Crystal	Space group	Method	Computed G0W0 band gap without excitonic effects [eV]
brownmillerite Sr2In2O5	-	G₀W₀@r2SCAN, before the exciton	2.84
AgCdInS3	I-42d	G₀W₀@r2SCAN, before the exciton	1.66